[r2SCAN+rVV10 with HSE06 band edges] TlSbP2S6 (#4), vacancy on the S sublattice, on the 2a site, fractional coordinates 0.09, 0.7, 0.23: no. of unpaired electrons for defect charge +2 = 0.00, no. of unpaired electrons for defect charge +1 = 1, no. of unpaired electrons for defect charge 0 = 0.00, no. of unpaired electrons for defect charge -1 = 1, no. of unpaired electrons for defect charge -2 = 0.00
[r2SCAN with HSE06 band edges] Ca5Ge3O11 (#2), Li atom occupying a Ca lattice site, Wyckoff position 2i (0.07, 0.45, 0.75): no. of unpaired electrons for defect charge +1 = 0.00, no. of unpaired electrons for defect charge 0 = 1, no. of unpaired electrons for defect charge -1 = 0.00
[r2SCAN with HSE06 band edges] GeSiO4 (#152), F atom occupying an O lattice site, 6c (0.13, 0.72, 0.79): no. of unpaired electrons for defect charge +1 = 0.00, no. of unpaired electrons for defect charge 0 = 1, no. of unpaired electrons for defect charge -1 = 0.00
[r2SCAN+rVV10 with HSE06 band edges] TiBa2S4 (#11), vacancy on the S sublattice, crystallographic site 4f, (x, y, z) = (-0.01, 0.01, 0.72) (remark: further charges may be stable): no. of unpaired electrons for defect charge +2 = 0.00, no. of unpaired electrons for defect charge +1 = 1, no. of unpaired electrons for defect charge 0 = 0.00
[r2SCAN with HSE06 band edges] InZn3CuS5 (#1), vacancy on the In sublattice, on the 1a site, fractional coordinates 0.5, 0.06, 0.8 (remark: further charges may be stable): no. of unpaired electrons for defect charge +1 = 0.00, no. of unpaired electrons for defect charge -2 = 1, no. of unpaired electrons for defect charge -3 = 0.00
[r2SCAN with HSE06 band edges] Ti2ZrMg3N6 (#12), vacancy on the N sublattice, 8j site at (0.25, 0.17, 0.27) (remark: further charges may be stable; By its imaginary polar vibration the perfect crystal would distort at 0 K, and these numbers are for the undistorted form): no. of unpaired electrons for defect charge +3 = 0.00, no. of unpaired electrons for defect charge +2 = 1, no. of unpaired electrons for defect charge +1 = 0.00
[r2SCAN with HSE06 band edges] WMg3O6 (#148), interstitial H atom: no. of unpaired electrons for defect charge +1 = 0.00, no. of unpaired electrons for defect charge 0 = 1, no. of unpaired electrons for defect charge -1 = 0.00
[r2SCAN with HSE06 band edges] BiBaBS4 (#12), F atom occupying a S lattice site, 8j site at (0.14, 0.25, 0.57): no. of unpaired electrons for defect charge +1 = 0.00, no. of unpaired electrons for defect charge 0 = 1, no. of unpaired electrons for defect charge -1 = 0.00